[RPBE ΔSCF on r²SCAN+rVV10 geometries] RuAl(110) (clean surface), surface Al atom (bonded to 6 Ru and 4 Al, and to C of the adsorbate; level with the adsorbate-free surface's top heavy atom) beside reacted ZnMe2 (split into CH3Zn (on Ru) and CH3 (on Al and Ru)), adsorbate coverage of 1.00 per nm² (remark: its lab check passed, but had no case like this; its calibration, in a metal, may not carry over; other products may be lower): binding energy of the Al 2p3/2 photoemission line (zero at the Fermi level, calibrated using one measured line) = 72.37 eV
[r²SCAN ΔSCF on r²SCAN+rVV10 geometries] bare Al(111), surface Al atom (bonded to 8 Al, and to 2 O of the adsorbate; 0.2 Å above the adsorbate-free surface's top heavy atom) beside reacted O2 (split into 2 × O (on Al)), coverage 0.91 per nm² (remark: its lab check passed, but had no case like this; other products may be lower): binding energy of the Al 2p3/2 photoemission line (zero at the Fermi level, calibrated using one measured line) = 73.61 eV, Al 2p3/2 BE shift from the substrate signal = 0.96 eV, Al 2p3/2 BE shift from the substrate line (initial-state part only) = 0.54 eV, final-state relaxation term in BE(Al 2p3/2) − BE(substrate Al 2p3/2) = 0.42 eV
[r²SCAN ΔSCF on r²SCAN+rVV10 geometries] NiAl(110) (clean surface), surface Al atom (bonded to 6 Ni and 3 Al, and to F of the adsorbate; 0.2 Å above the adsorbate-free surface's top heavy atom; one of 4 alike) beside intact adsorbed WF6, adsorbate coverage of 1.08 per nm² (remark: its lab check passed, but had no case like this; partly dissociated, with a bond stretched by over 18%; may be in another magnetic state; its calibration, in a metal, may not carry over; at best metastable, as a reacted form is lower): binding energy of the Al 2p3/2 photoemission line (zero at the Fermi level, calibrated using one measured line) = 72.81 eV
[r²SCAN ΔSCF on r²SCAN+rVV10 geometries] dried amorphous SiO2, with strained, exposed Si and 1.4 free OH per nm², Al atom (bonded to 2 C and Cl, and to O of the surface) of intact adsorbed AlMe2Cl, coverage 0.69 per nm² (remark: its lab check passed, but had no case like this; one small patch, and a learned potential made the glass; the surface is metastable, as it has a lower form; its calibration, in a metal, may not carry over; at best metastable, as a reacted form is lower): Al 2p3/2 core-level binding energy (CLBE, from the surface's pre-adsorption vacuum level, aligned to one measured peak) = 79.78 eV
[PBEsol ΔSCF on r²SCAN+rVV10 geometries] pristine α-Al2O3(0001), surface Al atom (bonded to 5 O; 1.5 Å below the adsorbate-free surface's top heavy atom) beside reacted CF2 (split into CF (on Al and O) and F (on Al)), adsorbate coverage of 0.73 per nm² (remark: its lab check passed, but had no case like this; its calibration, in a metal, may not carry over; other products may be lower): Al 2p3/2 core-level binding energy (CLBE, from the surface's pre-adsorption vacuum level, aligned to one measured peak) = 78.82 eV
[r²SCAN ΔSCF on r²SCAN+rVV10 geometries] AlN(10-10) (clean surface), surface Al atom (bonded to 3 N, and to F of the adsorbate; 0.1 Å above the adsorbate-free surface's top heavy atom) beside reacted HF (split into F (on Al) and H (on N)), adsorbate coverage of 1.08 per nm² (remark: its lab check passed, but had no case like this; its calibration, in a metal, may not carry over; other products may be lower): Al 2p3/2 core-level binding energy (CLBE, from the surface's pre-adsorption vacuum level, aligned to one measured peak) = 78.19 eV
[PBEsol ΔSCF on r²SCAN+rVV10 geometries] β-Si3N4 (0001) with surface densities of 6.0 nm⁻² for NH2 and 6.0 nm⁻² for NH, Al atom (in C2H6Al; bonded to 2 C, and to 3 N of the surface) of the adsorbed product of the step N-H* + AlMe3 → N-AlMe2* + CH4, adsorbate coverage of 0.67 per nm² (remark: its lab check passed, but had no case like this; its calibration, in a metal, may not carry over; the product may have lower forms): Al 2p3/2 core-level binding energy (CLBE, from the surface's pre-adsorption vacuum level, aligned to one measured peak) = 76.55 eV